First-principles data

TaMoS4 (Cm), +1.5% biaxial strain in the (100) plane
functional: PW91
density of states within about 0.2 eV of the Fermi level: 0.439 states/eV per atom